orthorhombic Hf$_2$TiZr$_6$Ag$_3$ (Cmmm), biaxial ε$_∥$ = +1.5%, (001) plane by r²SCAN => min. optical phonon freq. at Γ (imag. as negative) 79.22 1/cm
hexagonal Fe$_3$Ni (P6$_3$/mmc) by r²SCAN (remark: not the ground state) => min. optical phonon freq. at Γ (imag. as negative) -38.69 1/cm